hybrid DFT (HSE06) predicts that LiCoO₂ (space group No. 33) has a computed smallest direct band-gap energy Eg,dir of 2.93 eV.
r2SCAN+rVV10 predicts that Li₄Ag₂Ga (space group No. 51) has a formation enthalpy of -0.14 eV/atom.
DFT-PBE predicts that ScCuGe (space group No. 189) has a ρ of 6.11 g/cm3, a ΔE vs. competing phases of -72 meV/atom, a cohesion energy of 4.45 eV/atom and an electronic DOS g(EF) of 0.17 per eV per atom.
r2SCAN+D4 predicts that C₂H₃O₂Cl (space group No. 4) has a net magnetization of 0.00 μ_B/atom.
DFT (r2SCAN) predicts that Sc₃TiCu₂Si₃ (space group No. 38) has an atomic volume of 16.3 Å³/atom.
DFT (r2SCAN) gives CrO(SeO₃) (space group No. 11) a ρ of 4.09 g/cm3, a ΔE vs. competing phases of 83 meV/atom and a cohesion energy of 4.27 eV/atom.
r2SCAN+rVV10 gives Pu(OH)₃ (space group No. 173) (remark: the magnetic order is undecided) a largest site-resolved magnetic moment of 4.51 μB, a magnetisation μ0M of 0.89 T and an energy gain of the FM state over the most stable alternative spin configuration of 0.0 meV per magnetic atom.
DFT-PBE gives HfNi₃Ga₂ (space group No. 164) a computed energy band gap of 0.00 eV.
DFT (r2SCAN) predicts that LuRuO4 (space group C2/c) has a formation enthalpy of -2.14 eV/atom.
DFT (r2SCAN) predicts that K₂MnS₂ (space group No. 72) has a ρ of 2.46 g/cm3, a ΔE vs. competing phases of -41 meV/atom and a cohesion energy of 3.52 eV/atom.
In the lab, GdAl4 (phase not stated) shows a density of 4.568 g/cm³ (X-ray density). DFT (r2SCAN) predicts that GdAl₄ (space group No. 74) has a ρ of 4.63 g/cm3, a ΔE vs. competing phases of 10 meV/atom, a cohesion energy of 4.03 eV/atom and an electronic DOS g(EF) of 0.23 per eV per atom.
When PbF2 (orthorhombic, Pnma) is measured, the formation enthalpy is -664 kJ/mol. r2SCANh gives PbF2 (space group P-62m) a formation enthalpy of -2.54 eV/atom.